[harmonic transition-state theory on optB88-vdW//rev-vdW-DF2] the reaction SiH4* → SiH3* + H* on Ru(0001) precovered with 3.1 Me-amd per nm², 1.59 nm² cell, Me-amd: N,N'-dimethylacetamidinate (remark: the same calculation in rev-vdW-DF2 missed its lab check on clean surfaces' barriers; an adsorbed state may be short-lived; it may split as it lands): log10 of the forward rate constant in s⁻¹ (200 °C) = 12.9, log10 of the forward rate constant in s⁻¹ (300 °C) = 12.9, log10 of the forward rate constant in s⁻¹ (400 °C) = 12.9
[harmonic transition-state theory on RPBE//rev-vdW-DF2] the reaction Rh(cyclo[CH2CHCHCHCHCH])(EtCp)* → Rh(EtCp)* + cyclo[CH2CHCHCHCHCH]* on Rh(111) (remark: an adsorbate's ring lies on the surface, and has nearly left its metal; an earlier saddle may be higher): log10 of the forward rate constant in s⁻¹ (200 °C) = 7.5, log10 of the forward rate constant in s⁻¹ (300 °C) = 8.4, log10 of the forward rate constant in s⁻¹ (400 °C) = 9.1
[harmonic transition-state theory on rev-vdW-DF2] the reaction CH3OH* → CH3O* + H* on Mo(321) precovered with 1.2 C6H6 per nm², 1.67 nm² cell (remark: this method missed its lab check on clean surfaces' barriers): log10 of the forward rate constant in s⁻¹ (200 °C) = 11.3, log10 of the forward rate constant in s⁻¹ (300 °C) = 11.6, log10 of the forward rate constant in s⁻¹ (400 °C) = 11.9, log10 of the backward rate constant in s⁻¹ (300 °C, per site at unit coverages) = -4.8
[harmonic transition-state theory on optB88-vdW//rev-vdW-DF2] reaction Co(tmeda)Cl2* → Co(CH3N(CH3)CH2CHN(CH3)CH3)Cl2* + H* on Si-terminated CoSi2(111) precovered with 8.1 H per nm², 1.49 nm² cell, tmeda: tetramethylethylenediamine (remark: the same calculation in rev-vdW-DF2 missed its lab check on clean surfaces' barriers; an adsorbed state may be short-lived; it may split as it lands; the layer has a lower arrangement that the search missed; the barrier may be too low, as DFT didn't follow the whole path; may be too fast, as any rise to the separated fragments isn't counted): log10 of the forward rate constant in s⁻¹ (200 °C) = -5.2, log10 of the forward rate constant in s⁻¹ (300 °C) = -1.8, log10 of the forward rate constant in s⁻¹ (400 °C) = 0.7